[r2SCAN+rVV10] clean CoSi2(111) surface with Si–Co–Si trilayer termination, surface Co atom (bonded to 7 Si, and to C of the adsorbate; 0.4 Å below the adsorbate-free surface's top heavy atom) beside reacted CF3 (split into CF2 (on Co and Si) and F (on Si)), adsorption density 0.91 nm⁻² (remark: other products may be lower): minimum Co–Si bond length = 2.26 Å, maximum Co–Si bond length = 2.47 Å, surface–adsorbate Co–C bond length = 1.98 Å